Calculated properties

1. CaCdI4 (space group P2/m), sheet, 1 layer: PET-MAD-S 1.6+D3(BJ) (machine-learned potential) cleavage energy 0.20 J/m2
2. monoclinic Mo2S6W (space group Cm), two-dimensional crystal, 1-layer: PBE+D3(BJ) cleavage energy 0.53 J/m2
3. monoclinic HfSeTe (space group P2/m), two-dimensional crystal, 1-layer: PET-OMAD-S+D3(BJ) (machine-learned potential) cleavage energy 0.75 J/m2
4. HfNI (space group R-3m), sheet, 2 layers: LDA cleavage energy 0.16 J/m2